Calculated properties

Compound; Space group; System; Method; Remark; Result
NaTlO; P63mc; -; WC; -; theoretical lowest direct bandgap 1.581 eV
cubic ZnAl; No. 221; -; DFT-PBEsol; -; "electronic density of states near the Fermi level (within about 0.2 eV) 0.358 states/eV per atom; average Fermi velocity 16.72 10⁵ m/s; energy per atom referenced to the Cm structure 103.0 meV/atom"
tetragonal K2AuInI6; No. 123; -; SevenNet-0 (machine-learned potential); -; average volume per atom 42.1 Å³ per atom
trigonal WMoS3Se; No. 156; biaxial ε∥ = -1.5%, (0001) plane; PBE+D3(BJ); -; average volume per atom 17.5 Å³ per atom
tetragonal ZnMgO2; No. 129; with the lattice vectors of SnMgO2; DFT-PBE; -; "mean nearest-neighbour (NN) spacing 2.076 Å; avg. NN distance at the Zn site (5 neighbors) 2.189 Å"
orthorhombic chromium tantalate (CrTaO4); No. 65; -; PET-OMat-S (machine-learned potential); without LO-TO splitting; highest optical phonon frequency at Γ 791 1/cm
tetragonal TaNbCo6; No. 123; -; LAK; -; electronic density of states near the Fermi level (within about 0.2 eV) 0.577 states/eV per atom
L12 Pt3Sn; No. 221; -; DFT-PBE; -; "elastic stiffness constant C44 66.32 GPa; νH 0.362; longitudinal wave speed cL in a polycrystal 3.984 km/s; polycrystalline transverse sound velocity 1.850 km/s; θD^el 241.4 K"
Zr2HfCN2; I4/mmm; on the lattice of Ti2HfCN2; DFT-PBEsol; -; electronic density of states near the Fermi level (within about 0.2 eV) 0.237 states/eV per atom
trigonal In2Sc5AlN8; No. 156; -; DFT-PBE; -; theoretical energy gap 1.50 eV
tetragonal Rb5PI2; No. 123; -; PET-OMAD-S+D3(BJ) (machine-learned potential); -; average volume per atom 50.6 Å³ per atom
tetragonal GeSi3; No. 115; biaxial ε∥ = -3%, (100) plane; DFT-PBEsol; -; min. optical phonon freq. at Γ (imag. as negative) 101.9 1/cm